Calculated properties

ωB97X-D3(BJ) run on transition state of the gas-phase abstraction Rh(C2H4)2(acac) + O → Rh(CH3C(O)CHC(CH2)O)(C2H4)2 + OH, triplet path; acac: acetylacetonate finished: modulus of the imaginary frequency ω‡ = 1578 1/cm, net charge of the first reactant fragment from Hirshfeld population analysis = 0.13 e, summed atomic spin populations Σρ_spin of the reactant 1 fragment = 0.52
r2SCAN+rVV10 run on α-cristobalite SiO2(101) with 4.9 single silanols per nm², reaction O-AlBr2* + H2O → O-AlBr(OH)* + HBr (co-reactant's ligand exchange; following O-H* + AlBr3 → O-AlBr2* + HBr; the grafted Al is bonded to one O and one OH of the surface), 1.63 nm² cell (remark: this method missed its lab check on barriers; a higher saddle may lie on the way; a lower path may exist; the products lie above the transition state; the saddle covers only part of the step) finished: reaction barrier with respect to the adsorbed initial state = 1.14 eV, transition-state energy relative to the separated reactants = 0.04 eV, overall ΔE‡ including the desorption step (greatest rise from any state to any that follows it) = 1.65 eV
binary-encounter-Bethe (BEB) theory on G0W0 levels//ωB97X-D3(BJ) run on gaseous SiMe(NMe2)2, name: bis(dimethylamido)(methyl)silicon (remark: not checked against measurements) finished: total ionization cross section at an incident electron energy of 50 eV = 23.4 Å², total ionization cross section at an incident electron energy of 70 eV = 24.4 Å², total ionization cross section at an incident electron energy of 100 eV = 23.5 Å², total ionization cross section at an incident electron energy of 200 eV = 18.3 Å², total ionization cross section at an incident electron energy of 500 eV = 10.6 Å², total ionization cross section at an incident electron energy of 1000 eV = 6.39 Å²
r2SCAN-D4/SMD//B3LYP-D4 with no outer waters run on aqueous equilibrium [Ce(H2O)8]³⁺ + C4H4O4²⁻ ⇌ [Ce(C4H4O4)(H2O)8]⁺, ligand, in any protonation state: succinate (remark: the same calculation in ωB97M-V/SMD missed its lab check; the method's mean absolute error on like measurements is 10.1 log units; Ce's f orbital was held fixed, which can move it by several kJ/mol) finished: log10 of the complex formation constant at 25 °C = 16.4
r2SCAN ΔSCF on r2SCAN+rVV10 geometries run on bare Cu(111) surface, C atom (in C4CoO4; bonded to O and Co, and to Cu of the surface; one of 6 alike) of reacted Co2(CO)8 (split into 2 × C4CoO4 (on Cu)), θ = 1.14 nm⁻² (remark: its lab check passed, but had no case like this; other products may be lower) finished: binding energy of the C 1s photoemission line (zero at the Fermi level, calibrated using one measured line) = 286.06 eV
PBEsol run on hydroxylated monoclinic HfO2(-111), with 2.3 terminal OH and 2.3 bridging OH per nm², band of the bend of OH bonded to two Hf (the 4th highest in wavenumber of 4 such; one mode per cell) at the reacting site after the step O-H* + SiCl4 → O-SiCl3* + HCl, 1.3 nm² cell (remark: such values missed their lab check in r2SCAN+rVV10; the product may have lower forms) finished: harmonic frequency = 801 1/cm
LAK on r2SCAN geometries run on amorphous indium-gallium oxide (1:5 In:Ga), Ga atom (with a share of the trapped electrons; neighbours O at 1.86, 1.90 and 1.98 Å; nearest metal Ga at 2.48 Å; 3.52 Å from the defect) at interstitial H (charge -1; as a hydroxyl; nearest metals Ga at 2.4 Å, Ga at 2.5 Å, In at 2.6 Å, Ga at 3.0 Å and Ga at 3.1 Å) (remark: such values missed their lab check; a learned potential made the glass; metals trap two of the electrons, and in HSE06 such forms are almost never as stable as charge +1) finished: ⁷¹Ga C_Q = 25.8 MHz, electric field gradient asymmetry parameter = 0.80
RPBE run on a 4-atom Bi cluster on bare ZrN(100), unreacted with the surface (remark: the same calculation in r2SCAN+rVV10 missed its lab check; the program warned about an electronic state) finished: heaped or upright minus flat-lying energy difference = 0.57 eV
PBEsol run on CuBe (Pm-3m), in shear on (110) along [1-11], other stresses relaxed finished: shear stress (true) at 21% applied shear strain = 5.16 GPa, shear stress (true) at 24.5% applied shear strain = 5.38 GPa, shear stress (true) at 26.2% applied shear strain = 5.64 GPa, shear stress (true) at 27% applied shear strain = 5.69 GPa, shear stress (true) at 28% applied shear strain = 5.62 GPa, shear stress (true) at 31.5% applied shear strain = 5.03 GPa
r2SCAN+rVV10 run on H–Si(100)(2×1) with one Si–H bond per dimer atom, surface Si atom (bonded to H and 2 Si; level with the adsorbate-free surface's top heavy atom) beside adsorbed atomic F, θ = 0.85 nm⁻² (remark: a bond of the surface opens) finished: bonded Si–H distance = 1.49 Å, Si-Si bond length (min) = 2.31 Å, longest Si–Si bond length = 2.32 Å
HISS run on wurtzite aluminium nitride (P63mc), vanadium replacing Al, M_tot = 1 μ_B at q = +1, M_tot = 2 μ_B at q = 0 finished: mass-weighted atomic displacement between the relaxed +1 and 0 charge states = 0.92 amu^½ Å, largest shift in atomic position between the relaxed +1 and 0 charge states = 0.10 Å
LAK on r2SCAN geometries run on amorphous gallium-zinc oxide (5:1 Ga:Zn), O atom (bonded to 2 Ga and 1 Zn at 1.81 to 2.02 Å), pristine structure from quench run 4 (remark: such values missed their lab check; a learned potential made the glass) finished: nuclear quadrupole coupling constant C_Q of ¹⁷O = 4.99 MHz
r2SCAN+rVV10 run on amorphous Al2O3 with a surface OH density of 7.2 nm⁻², C atom (in a molecule with no bond to the surface; bonded to 3 H and Hf; one of 2 alike) of intact adsorbed HfCp2Me2, θ = 0.90 nm⁻² (remark: one small patch, and a learned potential made the glass; the surface is metastable, as it has a lower form) finished: bonded C–H distance = 1.10 Å, bonded C–Hf distance = 2.24 Å, height above the topmost non-hydrogen atom of the adsorbate-free surface = 4.1 Å
RPBE//rev-vdW-DF2 run on the reaction SiH3SiH2SiH2* → SiH3SiH2* + SiH2* on Sc/Si-terminated ScSi(010) (axes c < a < b) (remark: not checked against measurements; an adsorbate has partly split) finished: reaction energy E_rxn, non-interacting separate adsorbates = -0.51 eV
rev-vdW-DF2 run on TiBr4/C54-TiSi2(111) (Si termination, I precoverage 5.9 nm⁻²), in-plane cell area 1.36 nm² (remark: the layer has a lower arrangement that the search missed) finished: q_ads (Bader) = -0.07 e, work function change upon adsorption, ΔΦ = 0.04 eV, largest harmonic frequency of the adsorbed species = 381 1/cm
RPBE on r2SCAN geometries run on HfC (hafnium monocarbide) (Fm-3m), dissolved Ni, element-rich limits at μ_i = μ_i(pure element) or where a vacancy formation energy reaches zero, other compounds neglected (remark: the same calculation in r2SCAN missed its lab check) finished: Q (V_C mechanism, equilibrium, Hf-rich, from the most stable site) = 2.72 eV, equilibrium activation energy for diffusion by the C vacancy mechanism, relative to its most stable site (C-rich limit) = 3.84 eV
HSE06-D3(BJ) on r2SCAN+rVV10 geometries run on antiparallel bilayer of CdI2-type ZnBr2 on SnS2 in AbC CbA stacking, sites labeled bottom to top, uppercase for anions and lowercase for cations, strained to the same lattice parameter (remark: not checked against measurements; sensitive to the layer spacing, which this method didn't relax) finished: energy referenced to the AbC AcB stacking order = 83.32 meV per unit cell
DLPNO-CCSD(T)/CBS//B3LYP-D4 plus ωB97M-V/SMD solvation run on In-As bond breaking by acid hydrolysis (H3O⁺, aqueous) in the In(OH)2(H2O)-AsH2 cluster model of InAs, no extra explicit waters, [etchant] = 1 mol/L, by hydrolysis (remark: this method missed its lab check; the change with temperature is unreliable; the metal has fewer neighbors than in many solids, so may react far more easily than its film; the metal may hold too few waters; with so few waters the barrier may be far off; ωB97M-V's barriers on metals are below measured ones) finished: log10 k (Eyring, per bond, k in s⁻¹, 80 °C, 1 M etchant) = -6.7, log10 k (Eyring, per bond, k in s⁻¹, 160 °C, 1 M etchant) = -3.3
HSE06 (relaxed in HSE06) run on interstitial H in amorphous In-Sn-Zn oxide (In:Sn:Zn = 4:1:1), 150-atom sample no. 4 (remark: a learned potential made the glass; the activation energy is too high, to judge by measurements on In-Ga-Zn oxides) finished: macroscopic migration barrier, highest saddle on the easiest long-range path minus deepest-site energy, q = +1 = 1.25 eV
RPBE on r2SCAN+rVV10 geometries run on orthorhombic (Pca2_1) Hf0.5Zr0.5O2(111) ferroelectric capacitor with Ru(0001) electrodes at zero bias, 6 cation planes thick, ordered alloy, hcp Ru strained to fit the film, abrupt single-domain model, polarization counted from cubic fluorite, with V in place of all the outermost cations and 1/2 O added for each outermost cation at its top interface, at the top electrode (remark: the same calculation in r2SCAN+rVV10 missed its lab check; sensitive to spin; includes any change in the interface's bonding) finished: n-type Schottky barrier for P away from the electrode relative to P toward it = -0.55 eV
optB86b-vdW on r2SCAN geometries run on HfN (hafnium mononitride) (Fm-3m), dissolved Sc, element-rich limits at μ_i = μ_i(pure element) or where a vacancy formation energy reaches zero, other compounds neglected (remark: the same calculation in r2SCAN missed its lab check) finished: equilibrium activation energy for diffusion by the Hf vacancy mechanism, relative to its most stable site (Hf-rich limit) = 6.36 eV, Q (V_Hf mechanism, equilibrium, N-rich, from the most stable site) = 4.70 eV
r2SCAN+rVV10 run on polar orthorhombic (Pca21) HfO2 with Be on 3.12% of the cation sites and compensating vacancies on 1.56% of the O sites, (111) film at -2% biaxial strain, one quasi-random Hf31BeO63 cell, uniform polarization reversal with oxygen crossing the cation planes, through Pbcm (remark: not checked against measurements) finished: polarisation switching barrier = 145.9 meV per formula unit, E_reversed − E_initial (dopants fixed in place) = 10.2 meV per formula unit, P_sp (half the switching charge along c) = 68.0 μC/cm², P_s (⊥ film plane) = 40.7 μC/cm²
B3LYP-D4/C-PCM run on first intermediate along the Si–N bond-breaking pathway for SiF3-NHSiH3 (SiN_x cluster model) + HF in water, 4 further explicit waters, etchant at 1 mol/L, associative path; at this point: adduct finished: Si-N bond distance (bond to the leaving group) = 1.730 Å
HSE06 ΔSCF on r2SCAN+rVV10 geometries run on adsorbate-free wurtzite-type ZnO(10-10), O atom (bonded to Mo) of intact adsorbed MoO2Cl2, θ = 0.75 nm⁻² (remark: its lab check passed, but had no case like this; partly dissociated, with a bond stretched by over 18%; at best metastable, as a reacted form is lower; less sure, as electrons probably drifted into a level that the hole pulls down) finished: binding energy E_b of the oxygen 1s level with respect to the vacuum level of the surface without adsorbates (calibrated to one measured line) = 536.70 eV, O 1s chemical shift referenced to the substrate's own O 1s line = 1.33 eV